Calculated properties

r2SCAN molecular dynamics gives the recoil ejection of WCl from the surface of tungsten (110) (clean starting surface, added chlorine coverage 4.7 nm⁻²) (kick along the outward normal to the group WCl as a whole with ligands that it shared with its neighbours, which has 10 W-W, 1 W-Cl and 2 Cl-W bonds to the surface and whose W lies 1.83 Å below the highest atom, 0.85 nm² cell at 0 K, one trajectory after a recoil of 13.84 eV) a normal kinetic energy of WCl at 158.89 fs of 1.87 eV, a normal kinetic energy of WCl at 201.78 fs of 1.20 eV and a normal kinetic energy of WCl at 255.19 fs of 0.86 eV.